Calculated properties

compound  symmetry  case  theory  remark  transverse ordinary magnetoresistance Δρ/ρ0 (three-axis mean, B × mean free path = 100 T·nm) [%]  transverse ordinary magnetoresistance Δρ/ρ0 (three-axis mean, B × mean free path = 1000 T·nm) [%]  relative resistivity change from orbital motion in a longitudinal magnetic field, averaged over three axes at Bℓ = 100 T nm [%]  relative resistivity change from orbital motion in a longitudinal magnetic field, averaged over three axes at Bℓ = 1000 T nm [%]
YPtGe  Pnma  r2SCAN structure, axes b < a < c  PBEsol + Boltzmann transport with a constant mean free path  not checked against measurements  2.3  50  1.3  22